{"compound": "sphalerite-type ZnS with Mg occupying 41.7% of the cation sublattice", "system": "zero pressure, one Zn28Mg20S48 SQS", "method": "GGA-PBEsol", "remark": "not checked against measurements", "ΔE relative to wurtzite [meV per formula unit]": 2.3}
{"compound": "rock salt Al0.67Sc0.33N with Si on 8.33% of the cation sites and C on 8.33% of the anion sites", "system": "stress-free, one quasi-random Al28Sc16Si4C4N44 cell", "method": "HSE06 on r²SCAN+rVV10 geometries", "remark": "the same calculation in r2SCAN+rVV10 missed its lab check", "ΔE relative to wurtzite [meV per formula unit]": 204.1}